1. Sc2SbS (space group R-3m): PET-OMat-S (machine-learned potential) formation energy -1.36 eV atom⁻¹
2. chromium aluminum germanide Cr6AlGe (space group Pm-3): HSE06 bulk modulus K 256 GPa
3. Cs3SO4H (space group P-43m): HSE06 mass density 3.770 g/cc, average nearest-neighbor distance ⟨dNN⟩ 2.162 Å, unit-cell parameter a 6.022 Å, H-site bond length averaged over the 6 nearest neighbours 3.011 Å
4. Rb3K3TeS2Se3 (space group R3), +0.75% uniaxial strain parallel to [1-100]: r2SCAN calculated bandgap energy 1.14 eV